[RPBE//rev-vdW-DF2] splitting of surface-bound H2O2 into 2 surface-bound OH fragments on iridium(111) with a pre-existing chlorine coverage of 7.8 atoms per nm², surface cell area 1.03 nm² (remark: the saddle has no imaginary mode on a rigid slab; the layer rearranges into a higher form than its reference, and a lower one may exist; the search may have missed a lower arrangement of the layer; the saddle is mainly another motion than the bond's breaking): ΔE_TS relative to the clean surface (gas-phase reference for both) = 0.44 eV
[optB88-vdW//rev-vdW-DF2] reaction Rh(EtCp)(CO)2* + O* → Rh(cyclo[C(CHCH3)CHCHCHCH])(CO)2* + OH* on Rh(111) precovered with 7.6 O per nm², surface cell area 1.57 nm² (remark: the same calculation in rev-vdW-DF2 missed its lab check on clean surfaces' barriers; the layer has a lower arrangement that the search missed; the layer rearranges into a higher form than its reference, and a lower one may exist; the search may have missed a lower arrangement of the layer; the clean surface's cell may differ in width): ΔE_TS relative to the clean surface (gas-phase reference for both) = 1.49 eV
[RPBE//rev-vdW-DF2] the reaction Ru(Me-amd)2(CO)2* → Ru(Me-amd)(CO)2* + Me-amd* on Ru(0001) precovered with 3.8 NH per nm², 1.59 nm² cell, Me-amd: N,N'-dimethylacetamidinate (remark: the barrier may be far too high, as the path may not begin at the reactant's lowest pose; the clean surface was searched harder than the layer; DFT didn't follow the whole path): ΔE_TS relative to the clean surface (gas-phase reference for both) = 1.47 eV
[rev-vdW-DF2] reaction H2* → 2 H* on Mo(110) precovered with 1.7 PhMe per nm², surface cell area 1.75 nm² (remark: this method missed its lab check on clean surfaces' barriers; the search may have missed a lower arrangement of the layer; the clean surface's cell may differ in width): ΔE_TS relative to the clean surface (gas-phase reference for both) = 0.02 eV